Calculated properties

Zr5In (space group Cmmm), (010) surface, 20.4 Å film by r2SCAN meta-GGA => electronic density of states near the Fermi level (within about 0.2 eV) 1.300 states/eV per atom
tetragonal MnRh₂Sb (1 0 0) surface, film 4.1 angstroms in thickness by HSE06 hybrid DFT => electronic density of states near the Fermi level (within about 0.2 eV) 0.396 states/eV per atom, near-EF spin polarization -2.75 %, highest spin magnetic moment among all atomic sites 4.511 μB
Pd₃Sb₂ (space group Ibam) by r²SCAN+rVV10 => electronic density of states near the Fermi level (within about 0.2 eV) 0.386 states/eV per atom
Zr2O (space group P42/mnm), (001) surface, 6.5 Å film by DFT (PBEsol) => electronic density of states near the Fermi level (within about 0.2 eV) 0.922 states/eV per atom
Zr4NS, (110) film, about 8 Å thick ({100} on the underlying tetragonal axes) by DFT (PBEsol) => electronic density of states near the Fermi level (within about 0.2 eV) 0.980 states/eV per atom
RuB (ruthenium monoboride) (space group P6₃/mmc) by WC => electronic density of states near the Fermi level (within about 0.2 eV) 0.260 states/eV per atom, average electron speed at the Fermi level 6.581 10⁵ m/s
Ba₈Mg (space group I4/mmm) by HSE06 hybrid DFT => electronic density of states near the Fermi level (within about 0.2 eV) 0.873 states/eV per atom
TiAl (space group R-3m) by v2-sregTM => electronic density of states near the Fermi level (within about 0.2 eV) 1.111 states/eV per atom, average electron speed at the Fermi level 3.078 10⁵ m/s
CoRh (space group P4/mmm) by BEEF-vdW => electronic density of states near the Fermi level (within about 0.2 eV) 1.531 states/eV per atom, average electron speed at the Fermi level 3.170 10⁵ m/s, near-EF spin polarization -29.67 %, modulus of rigidity (Hill average) 89.81 GPa, Hill Young's modulus EH 232.0 GPa, elastic constant C11 326.4 GPa
CoNi₂Te₂ (0 1 0) surface (space group Ibam), film 10.4 angstroms in thickness by MS-B86bl => electronic density of states near the Fermi level (within about 0.2 eV) 0.675 states/eV per atom
AlFe₂ (1 1 0) surface (space group I4₁/amd), film 3.8 angstroms in thickness by HSE06 hybrid DFT => electronic density of states near the Fermi level (within about 0.2 eV) 0.280 states/eV per atom, highest spin magnetic moment among all atomic sites 3.114 μB
SnSeTe (space group C2/m) by v2-sregTM => electronic density of states near the Fermi level (within about 0.2 eV) 0.382 states/eV per atom